According to r²SCAN, CaMgPd [Pnma] has a ħω_ph at 50% of cumulative ρ(77 K) of 10 meV.